First-principles data

Ba2Sr2Ti2Te3Se5 (P1, triclinic) | PBEsol | me* 1.30 m₀
Rb5KO2Te (P4/mmm) | r2SCAN | me* 0.43 m₀
NaMg4PAs2 (P4/mmm) | r2SCAN | me* 0.40 m₀
ZrSnPtS6 (P3m1, trigonal) | r2SCAN | me* 0.59 m₀
Rb2TaNbO6 (Amm2, orthorhombic) | r2SCAN | me* 0.51 m₀
Cs4AuI2Cl (P2/m, monoclinic) | r2SCAN (remark: doubtful) | me* 0.60 m₀
CaFeS2O8 (C2/m, monoclinic) | AM05+U+SOC (remark: doubtful) | me* 8.64 m₀
CsTl2NbSe4 (I-42m, tetragonal) | r2SCAN (remark: doubtful) | me* 1.13 m₀
CsRhTe2 (R-3m, rhombohedral) | r2SCAN | me* 0.24 m₀
GaSiO3 (P-31m, trigonal) | r2SCAN | me* 0.41 m₀
La3YAg4Te8 (P1, triclinic) | r2SCAN | me* 0.69 m₀
TeSePtS6 (Cm) | rev-vdW-DF2 | me* 0.33 m₀
Mg2Cd2HgTe5 (R3m) | PBEsol | me* 0.06 m₀
Pb3ZnSe2Te2 (R-3m, rhombohedral) | r2SCAN (remark: doubtful: the gap is so narrow that the bands may be inverted) | me* 0.16 m₀
GaAl3As2PSb (Cm, monoclinic) | r2SCAN | me* 0.18 m₀
PbHg2ZnS4 (R3m, rhombohedral) | r2SCAN+rVV10 | me* 0.16 m₀
CuBSSe (I2_12_12_1, orthorhombic) | PBEsol (remark: doubtful: two programs disagree under PBEsol) | me* 0.39 m₀
ZnScGaSeS2Te (P1, triclinic) | r2SCAN | me* 0.91 m₀
B2NP (R3m) | r2SCAN | me* 0.40 m₀
SnSi3O8 (P-4) | AM05 | me* 0.83 m₀
YIn2GaN4 (Pm, monoclinic) | MGGAC | me* 0.16 m₀
NaLi2VO4 (I-42m, tetragonal) | PBEsol | me* 2.03 m₀
CsVF3 (Pm-3m) | HISS | me* 0.43 m₀
Al5As4Sb (Imm2, orthorhombic) | LDA | me* 0.32 m₀